{"compound": "Al5P2As3", "space_group": "R3m", "method": "DFT-PBEsol", "calculated band gap [eV]": 1.2}